crystal  symmetry  functional  result
orthorhombic Sc<sub>3</sub>Ni<sub>4</sub>Sn<sub>4</sub>  Immm  DFT (r2SCAN)  5p orbital population per Sn atom (occupied states) 3.1; band center ε_5p − E<sub>F</sub> of occupied Sn states -3.34 eV
hexagonal Sc<sub>4</sub>AuInC<sub>2</sub>  P-6m2  DFT (r2SCAN)  3d orbital population per Sc atom (occupied states) 1.7; 5d orbital population per Au atom (occupied states) 9.7; band center ε_5d − E<sub>F</sub> of occupied Au states -4.93 eV; 5s orbital population per In atom (occupied states) 1.3; band center ε_5s − E<sub>F</sub> of occupied In states -4.94 eV; 5p orbital population per In atom (occupied states) 2.4
tetragonal Mg<sub>30</sub>CoVO<sub>32</sub>  P4/mmm  r²SCAN+U  3d orbital population per Co atom (occupied states) 7.2; Co 3d-band center vs. VBM (occupied states) -4.49 eV; 3d orbital population per V atom (occupied states) 3.6; V 3d-band center vs. VBM (occupied states) -1.13 eV; 2p orbital population per O atom (occupied states) 5.5; O 2p-band center vs. VBM (occupied states) -4.88 eV
rhombohedral AcMo<sub>3</sub>(BO<sub>3</sub>)<sub>4</sub>  R32  r²SCAN+U  2p orbital population per B atom (occupied states) 1.0; B 2p-band center vs. VBM (occupied states) -5.71 eV; 2p orbital population per O atom (occupied states) 4.9; O 2p-band center vs. VBM (occupied states) -4.10 eV
cubic V<sub>6</sub>RhIr  Pm-3  DFT (r2SCAN)  3d orbital population per V atom (occupied states) 3.9; band center ε_3d − E<sub>F</sub> of occupied V states -1.93 eV; 4d orbital population per Rh atom (occupied states) 8.2; band center ε_4d − E<sub>F</sub> of occupied Rh states -3.79 eV; 5d orbital population per Ir atom (occupied states) 7.8; band center ε_5d − E<sub>F</sub> of occupied Ir states -4.09 eV
tetragonal SmCr<sub>2</sub>Si<sub>2</sub>  I4/mmm  DFT (r2SCAN)  5d orbital population per Sm atom (occupied states) 2.3; band center ε_5d − E<sub>F</sub> of occupied Sm states -2.32 eV; 3d orbital population per Cr atom (occupied states) 5.0; band center ε_3d − E<sub>F</sub> of occupied Cr states -1.92 eV; 3p orbital population per Si atom (occupied states) 3.1; band center ε_3p − E<sub>F</sub> of occupied Si states -2.86 eV
PtAlSn  F-43m  DFT (r2SCAN)  5d orbital population per Pt atom (occupied states) 9.0; band center ε_5d − E<sub>F</sub> of occupied Pt states -4.24 eV; 3p orbital population per Al atom (occupied states) 2.0; band center ε_3p − E<sub>F</sub> of occupied Al states -4.14 eV; 5s orbital population per Sn atom (occupied states) 1.3; band center ε_5s − E<sub>F</sub> of occupied Sn states -8.11 eV
triclinic C<sub>13</sub>H<sub>12</sub>O<sub>2</sub>S<sub>2</sub>  P-1  r²SCAN+rVV10  2p orbital population per C atom (occupied states) 2.9; C 2p-band center vs. VBM (occupied states) -4.74 eV; 1s orbital population per H atom (occupied states) 0.7; H 1s-band center vs. VBM (occupied states) -5.88 eV; 2p orbital population per O atom (occupied states) 4.8; O 2p-band center vs. VBM (occupied states) -3.04 eV
orthorhombic Mg<sub>2</sub>Ag<sub>8</sub>In  Imm2  DFT (r2SCAN)  4d orbital population per Ag atom (occupied states) 9.9; band center ε_4d − E<sub>F</sub> of occupied Ag states -5.03 eV; 5s orbital population per In atom (occupied states) 1.5; band center ε_5s − E<sub>F</sub> of occupied In states -5.68 eV; 5p orbital population per In atom (occupied states) 2.7; band center ε_5p − E<sub>F</sub> of occupied In states -2.86 eV
Ti2F13  P-1  r²SCAN+rVV10  3d orbital population per Ti atom (occupied states) 1.8; band center ε_3d − E<sub>F</sub> of occupied Ti states -2.47 eV; 2p orbital population per F atom (occupied states) 5.2; band center ε_2p − E<sub>F</sub> of occupied F states -1.82 eV
tetragonal Zr<sub>2</sub>Pt<sub>2</sub>InSb  I-42d  DFT (r2SCAN)  4d orbital population per Zr atom (occupied states) 3.0; Zr 4d-band center vs. VBM (occupied states) -2.20 eV; 5d orbital population per Pt atom (occupied states) 8.9; Pt 5d-band center vs. VBM (occupied states) -3.83 eV; 5s orbital population per In atom (occupied states) 1.2; In 5s-band center vs. VBM (occupied states) -5.75 eV
monoclinic C<sub>10</sub>H<sub>10</sub>O<sub>2</sub>S<sub>2</sub>  C2/c  r²SCAN+rVV10  2p orbital population per C atom (occupied states) 2.8; C 2p-band center vs. VBM (occupied states) -4.99 eV; 1s orbital population per H atom (occupied states) 0.7; H 1s-band center vs. VBM (occupied states) -6.23 eV; 2p orbital population per O atom (occupied states) 4.3; O 2p-band center vs. VBM (occupied states) -5.01 eV
tetragonal Ba<sub>4</sub>Pd<sub>2</sub>Au  I-42d  DFT (r2SCAN)  5p orbital population per Ba atom (occupied states) 6.0; band center ε_5p − E<sub>F</sub> of occupied Ba states -14.18 eV; 4d orbital population per Pd atom (occupied states) 9.7; band center ε_4d − E<sub>F</sub> of occupied Pd states -2.64 eV; 5d orbital population per Au atom (occupied states) 9.8; band center ε_5d − E<sub>F</sub> of occupied Au states -4.70 eV
YbRe3O12  P63/m  DFT (r2SCAN)  2p orbital population per O atom (occupied states) 4.7; O 2p-band center vs. VBM (occupied states) -1.98 eV
tetragonal FePd<sub>9</sub>Al<sub>2</sub>  P4/mmm  DFT (r2SCAN)  3d orbital population per Fe atom (occupied states) 6.3; band center ε_3d − E<sub>F</sub> of occupied Fe states -4.01 eV; 4d orbital population per Pd atom (occupied states) 9.3; band center ε_4d − E<sub>F</sub> of occupied Pd states -2.88 eV; 3p orbital population per Al atom (occupied states) 1.9; band center ε_3p − E<sub>F</sub> of occupied Al states -3.91 eV
monoclinic Tl<sub>3</sub>Er<sub>2</sub>TmS<sub>6</sub>  C2/m  r²SCAN+rVV10  6s orbital population per Tl atom (occupied states) 1.9; Tl 6s-band center vs. VBM (occupied states) -4.66 eV; 6p orbital population per Tl atom (occupied states) 0.9; 5d orbital population per Er atom (occupied states) 1.8; 5d orbital population per Tm atom (occupied states) 1.8; 3p orbital population per S atom (occupied states) 4.7
hexagonal La<sub>3</sub>CuIn<sub>3</sub>Ge<sub>2</sub>  P-62m  DFT (r2SCAN)  5d orbital population per La atom (occupied states) 2.2; band center ε_5d − E<sub>F</sub> of occupied La states -2.19 eV; 4f orbital population per La atom (occupied states) 0.2; band center ε_4f − E<sub>F</sub> of occupied La states -1.59 eV; 3d orbital population per Cu atom (occupied states) 9.7; band center ε_3d − E<sub>F</sub> of occupied Cu states -3.19 eV
tetragonal ScTaAl<sub>2</sub>  P4/mmm  DFT (r2SCAN)  3d orbital population per Sc atom (occupied states) 2.0; band center ε_3d − E<sub>F</sub> of occupied Sc states -1.55 eV; 5d orbital population per Ta atom (occupied states) 4.2; band center ε_5d − E<sub>F</sub> of occupied Ta states -2.42 eV; 3p orbital population per Al atom (occupied states) 2.3; band center ε_3p − E<sub>F</sub> of occupied Al states -3.14 eV
cubic CaLaAgSn  F-43m  DFT (r2SCAN)  5s orbital population per Sn atom (occupied states) 1.5; band center ε_5s − E<sub>F</sub> of occupied Sn states -7.50 eV; 5p orbital population per Sn atom (occupied states) 3.4; band center ε_5p − E<sub>F</sub> of occupied Sn states -2.01 eV
orthorhombic LaPtAl<sub>2</sub>  Cmcm  DFT (r2SCAN)  5d orbital population per La atom (occupied states) 2.2; band center ε_5d − E<sub>F</sub> of occupied La states -2.11 eV; 4f orbital population per La atom (occupied states) 0.2; band center ε_4f − E<sub>F</sub> of occupied La states -1.78 eV; 5d orbital population per Pt atom (occupied states) 9.0; band center ε_5d − E<sub>F</sub> of occupied Pt states -4.08 eV
Ni7P4  P-6m2  DFT (r2SCAN)  3d orbital population per Ni atom (occupied states) 8.8; band center ε_3d − E<sub>F</sub> of occupied Ni states -2.81 eV; 3p orbital population per P atom (occupied states) 3.8; band center ε_3p − E<sub>F</sub> of occupied P states -5.72 eV
RaRuF6  R-3m  DFT (r2SCAN)  4d orbital population per Ru atom (occupied states) 5.6; Ru 4d-band center vs. VBM (occupied states) -4.15 eV; 2p orbital population per F atom (occupied states) 5.6; F 2p-band center vs. VBM (occupied states) -4.81 eV
monoclinic Rb<sub>3</sub>K<sub>2</sub>NpO<sub>6</sub>  C2/m  DFT (r2SCAN)  5f orbital population per Np atom (occupied states) 3.5; Np 5f-band center vs. VBM (occupied states) -1.57 eV; 2p orbital population per O atom (occupied states) 4.8; O 2p-band center vs. VBM (occupied states) -1.38 eV
La2Mg3Pd2  C2/m  DFT (r2SCAN)  5d orbital population per La atom (occupied states) 2.5; band center ε_5d − E<sub>F</sub> of occupied La states -1.76 eV; 4f orbital population per La atom (occupied states) 0.1; band center ε_4f − E<sub>F</sub> of occupied La states -1.68 eV; 4d orbital population per Pd atom (occupied states) 9.4; band center ε_4d − E<sub>F</sub> of occupied Pd states -3.30 eV
tetragonal Zr<sub>2</sub>CrIr<sub>2</sub>CuAl<sub>2</sub>  P-4m2  DFT (r2SCAN)  3d orbital population per Cu atom (occupied states) 9.7; band center ε_3d − E<sub>F</sub> of occupied Cu states -3.43 eV; 3p orbital population per Al atom (occupied states) 2.5; band center ε_3p − E<sub>F</sub> of occupied Al states -3.56 eV
monoclinic Ba<sub>3</sub>ScMo<sub>2</sub>O<sub>9</sub>  Cm  r²SCAN+U  2p orbital population per O atom (occupied states) 5.0; O 2p-band center vs. VBM (occupied states) -3.62 eV
tetragonal Ca<sub>2</sub>IrPd<sub>3</sub>As<sub>4</sub>  P-4m2  DFT (r2SCAN)  5d orbital population per Ir atom (occupied states) 8.1; band center ε_5d − E<sub>F</sub> of occupied Ir states -2.94 eV; 4d orbital population per Pd atom (occupied states) 9.2; band center ε_4d − E<sub>F</sub> of occupied Pd states -3.72 eV; 4s orbital population per As atom (occupied states) 1.7; band center ε_4s − E<sub>F</sub> of occupied As states -11.63 eV
orthorhombic RbZnIF<sub>2</sub>  Cmcm  r²SCAN+rVV10  4p orbital population per Rb atom (occupied states) 6.0; Rb 4p-band center vs. VBM (occupied states) -9.53 eV; 3d orbital population per Zn atom (occupied states) 10; Zn 3d-band center vs. VBM (occupied states) -5.14 eV; 5p orbital population per I atom (occupied states) 5.6; I 5p-band center vs. VBM (occupied states) -0.90 eV
tetragonal Zr<sub>2</sub>FeGa<sub>8</sub>  P4/mmm  DFT (r2SCAN)  4d orbital population per Zr atom (occupied states) 3.3; band center ε_4d − E<sub>F</sub> of occupied Zr states -2.91 eV; 3d orbital population per Fe atom (occupied states) 7.0; band center ε_3d − E<sub>F</sub> of occupied Fe states -2.20 eV; 4s orbital population per Ga atom (occupied states) 1.1; band center ε_4s − E<sub>F</sub> of occupied Ga states -6.94 eV
Li4SnGeO6  C2  DFT (r2SCAN)  5s orbital population per Sn atom (occupied states) 0.6; Sn 5s-band center vs. VBM (occupied states) -5.84 eV; 5p orbital population per Sn atom (occupied states) 0.9; Sn 5p-band center vs. VBM (occupied states) -3.45 eV; 4s orbital population per Ge atom (occupied states) 0.6; Ge 4s-band center vs. VBM (occupied states) -6.75 eV
tetragonal YZr<sub>2</sub>Cu  P4mm  DFT (r2SCAN)  4d orbital population per Y atom (occupied states) 2.2; band center ε_4d − E<sub>F</sub> of occupied Y states -1.53 eV; 4d orbital population per Zr atom (occupied states) 3.1; band center ε_4d − E<sub>F</sub> of occupied Zr states -1.50 eV; 3d orbital population per Cu atom (occupied states) 9.7; band center ε_3d − E<sub>F</sub> of occupied Cu states -3.44 eV
LiPbPaS4  Imma  r²SCAN+rVV10  6s orbital population per Pb atom (occupied states) 1.9; Pb 6s-band center vs. VBM (occupied states) -6.13 eV; 6p orbital population per Pb atom (occupied states) 1.5; 6d orbital population per Pa atom (occupied states) 2.7; 5f orbital population per Pa atom (occupied states) 1.6; Pa 5f-band center vs. VBM (occupied states) -1.54 eV